| formula | functional | relative energy vs. the P1 polymorph [meV atom⁻¹] |
|---|---|---|
| high quartz (SiO2) | AM05 | -26.94 |